First-principles data

1. Ga3PAsSb [P3m1, trigonal], selenium substitutional on phosphorus (site 1 of 2), site fraction 1/8: DFT (r2SCAN) (remark: doubtful) ΔE_sub 0.19 eV
2. In3BN4 [P63mc], P substituting for N (site 1 of 2), 1 in 16: DFT (r2SCAN) ΔE_sub 1.17 eV
3. Pd3Ag7 [P-1], Pt substituting for Ag (site 3 of 4), 1 in 21: hybrid DFT (HSE06) (remark: doubtful: it includes the strain energy of another functional's geometry) ΔE_sub 0.11 eV
4. La10Ge3As3 [P-62m, hexagonal], gallium substitutional on germanium, site fraction 1/6: MACE-MPA-0 (machine-learned potential) ΔE_sub 0.74 eV
5. Nb3Be2 [P4/mbm, tetragonal], manganese substitutional on niobium (12-fold site), site fraction 1/18: DFT (PBEsol) ΔE_sub 0.16 eV
6. Pb3Mg3P2TeO14 [P321, trigonal], silicon substitutional on phosphorus, site fraction 1/4: TM (remark: doubtful: it includes the strain energy of another functional's geometry) ΔE_sub 1.31 eV
7. Heusler GaMnCo2 [Fm-3m, cubic], ruthenium substitutional on gallium, site fraction 1/8: DFT (PBEsol) ΔE_sub 1.99 eV
8. Ni3Si [Pm-3m], Cu substituting for Ni, 1 in 24: PET-OMat-S (machine-learned potential) ΔE_sub 0.44 eV